With HSE06+D3(BJ), we obtain for triclinic Ge₄As₃PSe₄ (P1, No. 1) a formation energy per atom of -0.13 eV/atom.

Calculations on orthorhombic Ag₃NbS₂Se₂ (Cmm2, No. 35) with DFT (r2SCAN) yield a volume per atom of 28.7 Å3/atom.

Calculations on V8SiGe3 (P422) (on the lattice of Mo8SiGe3) with hybrid DFT (HSE06) yield a minimum optical phonon frequency ω_min at the Γ point (imaginary modes negative) of 59.68 cm⁻¹.

With PET-OMat-S (machine-learned potential), we obtain for La4Zn4AsP3 (Imm2) an isotropic shear modulus μ (Hill approximation) of 50.53 GPa, a modulus of elasticity (Hill average) of 123.7 GPa, an ω_max(Γ) of the simulation cell of 338.2 cm⁻¹, an E_mix (ref. LaZnAs and LaZnP, both P63/mmc) of 4.363 meV per atom, a Hill-averaged Poisson ratio of 0.224 and an aggregate compressional wave velocity VP of 4.744 km s⁻¹.